First-principles data

Formula	Symmetry	System	Method	Remark	Result
Y4Rh3Pd	P4/mmm, #123	-	DFT-r2SCAN	-	cell parameter a 4.835 Å; lattice constant c 6.943 Å
ScSe2	-	neutral Se vacancy (4-fold site) in a sheet, 36-atom cell	DFT-HSE06	-	calculated largest energy gap near the Fermi level 2.475 eV; calculated energy gap between occupied and unoccupied states 2.475 eV
WV3SeTe7	R3m, #160	neutral vanadium vacancy (site 2 of 3), calculated in a cell of 36 atoms	rVV10	doubtful: the cells may differ in a second way, such as a distortion that only some of them made, so their differences needn't come from the stated change	electronic DOS in a window of about ±0.4 eV centered on the Fermi energy 0.482 states/eV per atom; spin polarization near EF 6.85 %; M_tot per cell 6.511 μ_B
WAlO4	C2/m	Zr substituting for Al, 1 in 6	DFT-r2SCAN	-	cell parameter a 9.182 Å; lattice constant c 4.577 Å; average distance from the impurity site to the 6 nearest atoms 2.073 Å